Calculated properties

Within r2SCAN, cubic BeZnB (space group F-43m) is found to have a density of 4.706 g/cm³, a mean distance to the nearest neighbour of 2.137 Å, a lattice constant a of 4.936 Å and a mean distance from the Zn site to its 4 nearest neighbours of 2.137 Å.
Within r2SCAN, Mg3Pd2CuGa3 (space group P-62m) is found to have a density of 6.467 g/cm³, a mean distance to the nearest neighbour of 2.647 Å, a lattice constant a of 7.289 Å, a lattice constant c of 3.117 Å and a mean distance from the Cu site to its 9 nearest neighbours of 2.639 Å.